First-principles data

| Crystal | System | Method | Remark | Result |
|---|---|---|---|---|
| V_O in a-In-Ga-O (In:Ga = 1:1) | N = 180 atoms, sample 2, E_F − E_CBM = 0, with respect to ½O₂ | HSE06 (relaxed in HSE06) | a learned potential made the glass; not checked against measurements | formation energy at the most stable site (charge 0) 2.56 eV |
| amorphous In-Ga-Zn oxide (In:Ga:Zn = 1:3:6) | O atom (bonded to 1 Ga and 3 Zn at 1.88 to 2.19 Å), defect-free, quenched sample 3 | HSE06 on r2SCAN geometries | such values missed their lab check; a learned potential made the glass | quadrupole coupling C_Q of ¹⁷O 2.64 MHz |
| aqueous SiH(GeH₃)F-GeH₃ + F⁻ reaction (Si–Ge cleavage, SiGe cluster model) | microsolvated by 3 extra waters, 1 mol/L etchant, associative route, not the most favorable path found | LC-ωPBE-D3(BJ)/SMD//B3LYP-D4 | this method missed its lab check; rough, as a constrained structure stands in for a saddle; ωB97M-V's barriers for Ge and SiGe are far above those from measured etch rates | Gibbs energy barrier at 25 °C (largest rise from the reactants or any minimum reached first) 64.4 kJ/mol |
| atomic O adlayer on Ru(101̄5) | supercell area of 1.35 nm² | rev-vdW-DF2 | - | work function (14.8 per nm²) 6.89 eV; mean Bader charge per adsorbate (14.8 per nm²) -0.73 e; work function (17.7 per nm²) 7.48 eV; mean Bader charge per adsorbate (17.7 per nm²) -0.73 e |